DFT results

compound; symmetry; theory; remark; ω_max(Γ) [cm⁻¹]
TlGaF4; I-4m2; PET-MAD-S 1.6 (machine-learned potential); without LO-TO splitting; 609
CuAgN; Cmce, #64; PET-OMAD-S (machine-learned potential); "doubtful: it relaxed to a cell whose proportions differ from the given one's by over 8%; without LO-TO splitting"; 670